Calculated properties

CsLaSnF6 (space group #150) | PBEsol | formation energy -3.22 eV per atom
CaAu2GaGe (space group P4/nmm) | PET-OMAD-S (machine-learned potential) | formation energy -0.55 eV per atom
Cu4GaGe (space group #74) | BEEF-vdW | formation energy 0.00 eV per atom
ZrGa2Al (space group #119) | r2SCAN+SOC | formation energy -0.53 eV per atom
SrLiBiTe3 (space group #11) | SOGGA | formation energy -0.85 eV per atom
BeGeSb2 (space group #122) | PBEsol | formation energy 0.06 eV per atom
Cs4BeP2 (space group #166) | LDA | formation energy -0.43 eV per atom
Al10As3P5Sb2 (space group #6) | r2SCAN-L (remark: doubtful: it includes the strain energy of another functional's geometry) | formation energy -0.25 eV per atom
NaAuPbSe2 (space group #13) | HSE06 | formation energy -0.65 eV per atom
Tl2SnF2BrCl3 (space group #5) | LDA (remark: doubtful: it includes the strain energy of another functional's geometry) | formation energy -1.69 eV per atom
Y2GeAs (space group Cmcm) | r2SCAN-L (remark: doubtful: it includes the strain energy of another functional's geometry) | formation energy -1.30 eV per atom
K2SCl6 (space group C2/m) | PBEsol | formation energy -1.07 eV per atom
Ba2LaAu (space group #99) | r2SCAN+rVV10 | formation energy -0.35 eV per atom
Ba4Ni7PtP12 (space group #2) | r²SCAN (remark: doubtful: it includes the strain energy of another functional's geometry) | formation energy -0.81 eV per atom
PdAuSn6Sb2 (space group C2) | HSE06 (remark: doubtful: it includes the strain energy of another functional's geometry) | formation energy -0.10 eV per atom
Y3CTe (space group #63) | PBEsol | formation energy -0.83 eV per atom
Ba2Pb2HfZr3O12 (space group #115) | r²SCAN | formation energy -3.14 eV per atom
CoNiCu2 (space group #12) | BEEF-vdW (remark: doubtful: it includes the strain energy of another functional's geometry) | formation energy 0.14 eV per atom
foordite (Nb2SnO6) | MACE-MPA-0 (machine-learned potential) | formation energy -2.47 eV per atom
CdZn4Se4Te (space group #119) | PBEsol | formation energy -0.57 eV per atom
CaMg3Zn (space group #11) | PBEsol | formation energy -0.11 eV per atom
Sr3Mg2Al4 (space group #12) | PBEsol | formation energy -0.13 eV per atom
NiAgAl3 (space group R3m) | HSE06 (remark: doubtful: it includes the strain energy of another functional's geometry) | formation energy -0.04 eV per atom
AlB2-type YB2 (space group P6/mmm) | PET-MAD-S 1.6 (machine-learned potential) | formation energy -0.66 eV per atom
Ra4Mg4SbP3H4 (space group #156) | SOGGA | formation energy -0.68 eV per atom
HfZrCoSi2 (space group #12) | PBEsol | formation energy -0.96 eV per atom
LaPd4Sn2 (space group #140) | r2SCAN+D3(BJ)-ATM | formation energy -0.76 eV per atom
Co4NiCu (space group #156) | BLYP (remark: doubtful: it includes the strain energy of another functional's geometry) | formation energy 0.06 eV per atom
ZrNiGe (space group #186) | r²SCAN | formation energy -0.83 eV per atom
Ti3Nb2Cr2 (space group #12) | PBEsol | formation energy 0.07 eV per atom
Ag3Br2Cl2 (space group #2) | r2SCAN+SOC (remark: doubtful: it includes the strain energy of another functional's geometry) | formation energy -0.57 eV per atom
SrSn5Te6 (space group #12) | HSE06 (remark: doubtful: it includes the strain energy of another functional's geometry) | formation energy -0.53 eV per atom